Simulation summary

[PBEsol] RuOs3Ta12 (No. 139): density of states within about 0.4 eV of the Fermi level = 0.511 states/eV per atom, energy of mixing from Ta3Ru and Ta3Os in the P4/mmm structure = -0.779 meV/atom
[HSE06] ZrNb2P (Cmcm), neutral P-on-Nb antisite, 24-atom cell: density of states within about 0.4 eV of the Fermi level = 0.355 states/eV per atom
[r2SCAN] LaPd5Ag2 (C2/m): density of states within about 0.4 eV of the Fermi level = 0.268 states/eV per atom
[PBEsol] Ni2CoPtB4 (No. 6): density of states within about 0.4 eV of the Fermi level = 0.461 states/eV per atom
[rVV10] MoNbTa2Se8 (No. 44): density of states within about 0.4 eV of the Fermi level = 0.640 states/eV per atom
[HSE06] MgPd2Sb (Fm-3m): density of states within about 0.4 eV of the Fermi level = 0.254 states/eV per atom
[PBEsol] AlGaAu2Ba (No. 119), neutral interstitial H atom, 25-atom cell: density of states within about 0.4 eV of the Fermi level = 0.482 states/eV per atom
[r2SCAN] RuMoNb2 (No. 225): density of states within about 0.4 eV of the Fermi level = 0.448 states/eV per atom
[OFR2] L21 AlCu2Ti, Fe substitutional on Ti, 1 in 8: density of states within about 0.4 eV of the Fermi level = 0.434 states/eV per atom, spin polarisation near the Fermi level = -0.27 %, net spin moment of the cell = 4.36 μB, largest spin moment on one atom = 2.867 μB
[MS1] beta-Nb2C, Zr substitutional on Nb, 1 in 18: density of states within about 0.4 eV of the Fermi level = 0.500 states/eV per atom
[LDA] Ti5Ge2Sb (No. 140), neutral Ge-on-Ti antisite (11-fold site), 32-atom cell: density of states within about 0.4 eV of the Fermi level = 0.966 states/eV per atom
[r2SCAN] Zr3Ni8Al (Cm), Sc substituting for Zr (next to 1 Al, 12 Ni and 3 Zr), 1 in 9: density of states within about 0.4 eV of the Fermi level = 0.717 states/eV per atom